First-principles data

| Crystal | Space group | Functional | Total magnetic moment per atom [μ_B/atom] |
|---|---|---|---|
| MnFeGe | Pnma, No. 62 | r2SCAN | 1.80 |
| NbNi₂B₂ | I4/mmm, No. 139 | r2SCAN | 0.00 |
| SrCoN₃ | Cmcm, No. 63 | r2SCAN | 0.00 |
| Fr₂Pu₂O₇ | C2/m, No. 12 | r2SCAN | 0.36 |
| LiAg2NpCl8 | P2/m | r2SCAN+rVV10 | 0.17 |
| AgCuMgF₆ | P3̄1c, No. 163 | r2SCAN | 0.00 |
| CeCr(AsO4)2 | P-3 | r2SCAN+U | 0.33 |
| PaTa₆Cl₁₈ | R3̄, No. 148 | r2SCAN+rVV10 | 0.04 |
| Y3Ag2 | P4/mmm | r2SCAN | 0.00 |
| LaCe₂MoN₅ | I4/mcm, No. 140 | r2SCAN | 0.00 |
| MnHCl₄ | C2/c, No. 15 | r2SCAN+U+rVV10 | 0.00 |
| TiTaMn2 | P4/mmm | r2SCAN | 0.15 |
| FePt₂Cd | P4/mmm, No. 123 | r2SCAN | 0.00 |
| BaRhO₃ | P6₃/mmc, No. 194 | r2SCAN | 0.10 |
| AcCr₄Am₃O₁₂ | Pm, No. 6 | r2SCAN+U | 0.90 |
| Rb₂UCl₄F₂ | C2/m, No. 12 | r2SCAN+U | 0.22 |
| La₆PdCu | I4/mmm, No. 139 | r2SCAN | 0.00 |
| Ce₅Si₄ | P4₁2₁2, No. 92 | r2SCAN | 0.83 |
| Tl₂MgV₃F₁₂ | C2/m, No. 12 | r2SCAN+U | 0.39 |
| CrNi2Ru | Pmmn | r2SCAN | 0.00 |
| CdRuO₄ | P2/c, No. 13 | r2SCAN | 0.00 |
| ZrCo4In | F-43m | r2SCAN | 1.09 |
| Zr₂Ti₂Zn | C2/c, No. 15 | r2SCAN | 0.00 |
| CeAcUS6 | P-31c | r2SCAN+rVV10 | 0.11 |